First-principles data

rev-vdW-DF2 predicts that monolayer HfS2 on monolayer ZrS2 in antiparallel AbC BaC stacking (bottom-up stacking notation, uppercase anions, strained into a commensurate 1×1 cell) (remark: not checked against measurements) has an electrostatic potential difference (vacuum above minus vacuum below) of -25.3 mV, an interlayer C-mode frequency (rigid-layer approximation) of 14.7 cm^-1 and a layer-breathing phonon frequency with the layers treated as rigid of 35.8 cm^-1.
rev-vdW-DF2 predicts that AbA BcB-stacked Janus bilayer MoSSe (S-Mo-Se/Se-Mo-S) (registry given bottom first, anions in caps) (remark: not checked against measurements) has an electrostatic potential difference (vacuum above minus vacuum below) of -40.1 mV, an interlayer C-mode frequency (rigid-layer approximation) of 18.8 cm^-1, a layer-breathing phonon frequency with the layers treated as rigid of 31.9 cm^-1, an energy separation of the two uppermost valence bands at the K point of 47 meV and a V_top − V_bottom (mean electrostatic potential at each layer's atoms) of -37.1 mV.
rev-vdW-DF2 predicts that a parallel bilayer of SnS2 on H-MoTe2 in AbA BcA stacking (bottom-up stacking notation, uppercase anions, strained into a commensurate 1×1 cell) (remark: not checked against measurements) has an electrostatic potential difference (vacuum above minus vacuum below) of -310.3 mV, an interlayer C-mode frequency (rigid-layer approximation) of 20.3 cm^-1 and a layer-breathing phonon frequency with the layers treated as rigid of 31.0 cm^-1.
optB86b-vdW gives 2L BN (parallel, Ab/Bc) (under 0.5 GPa of vertical compressive stress, atomic planes lettered upward, capitals mark anions) (remark: not checked against measurements) an electrostatic potential difference (vacuum above minus vacuum below) of 155.5 mV, an interlayer C-mode frequency (rigid-layer approximation) of 38.3 cm^-1, a layer-breathing phonon frequency with the layers treated as rigid of 95.5 cm^-1 and a V_top − V_bottom (mean electrostatic potential at each layer's atoms) of 150.8 mV.
HSE06-D3(BJ) on r2SCAN+rVV10 geometries gives antiparallel bilayer ZrSe2 with AbC AcB stacking (under 2 GPa of vertical compressive stress, atomic planes lettered upward, capitals mark anions) (remark: not checked against measurements) an electrostatic potential difference (vacuum above minus vacuum below) of 69.2 mV.
rev-vdW-DF2 predicts that antiparallel bilayer SnS2 with AbC AcB stacking (anion sites in capitals, lowest plane first, at a biaxial strain of +2%) (remark: not checked against measurements) has an electrostatic potential difference (vacuum above minus vacuum below) of 27.4 mV, an interlayer C-mode frequency (rigid-layer approximation) of 21.8 cm^-1, a layer-breathing phonon frequency with the layers treated as rigid of 33.0 cm^-1 and a V_top − V_bottom (mean electrostatic potential at each layer's atoms) of 27.4 mV.
HSE06-D3(BJ) on r2SCAN+rVV10 geometries gives AbA/BaB/AcA/CaC-stacked 4-layer MoSe2 (registry given bottom first, anions in caps) (remark: not checked against measurements) an electrostatic potential difference (vacuum above minus vacuum below) of -47.8 mV and an out-of-plane 2D polarisation (positive upwards) of -0.423 pC/m.
rev-vdW-DF2 gives a bilayer of WSSe (Se-W-S from the bottom) on MoSSe (S-Mo-Se from the bottom) midway between AbA BaB and AbA CbC stacking (bottom-up stacking notation, uppercase anions, strained into a commensurate 1×1 cell) (remark: not checked against measurements) an electrostatic potential difference (vacuum above minus vacuum below) of 53.4 mV.
rev-vdW-DF2 in Quantum ESPRESSO on VASP's geometries predicts that a parallel bilayer of WS2 on MoS2 in AbA BcB stacking (sites lettered from the bottom, anions in capitals, strained to a common lattice) (remark: not checked against measurements) has an electrostatic potential difference (vacuum above minus vacuum below) of -25.2 mV.
rev-vdW-DF2 gives an antiparallel bilayer of ZrS2 on H-MoTe2 in AbA BaC stacking (sites lettered from the bottom, anions in capitals, strained to a common lattice) (remark: not checked against measurements; rough, as the gap is nearly or fully closed) an electrostatic potential difference (vacuum above minus vacuum below) of -430.4 mV, an interlayer C-mode frequency (rigid-layer approximation) of 14.0 cm^-1 and a layer-breathing phonon frequency with the layers treated as rigid of 33.6 cm^-1.
HSE06-D3(BJ) on r2SCAN+rVV10 geometries gives an antiparallel bilayer of HfSe2 in AbC AcB stacking (sites lettered from the bottom, anions in capitals) (remark: not checked against measurements) an electrostatic potential difference (vacuum above minus vacuum below) of 51.4 mV.
optB86b-vdW gives an AbA BcB-stacked MoS2 bilayer at 0° twist (anion sites in capitals, lowest plane first, at a biaxial strain of +4%) (remark: not checked against measurements) an electrostatic potential difference (vacuum above minus vacuum below) of -71.7 mV, an interlayer C-mode frequency (rigid-layer approximation) of 23.0 cm^-1, a layer-breathing phonon frequency with the layers treated as rigid of 37.7 cm^-1, an energy separation of the two uppermost valence bands at the K point of 77 meV and a V_top − V_bottom (mean electrostatic potential at each layer's atoms) of -70.8 mV.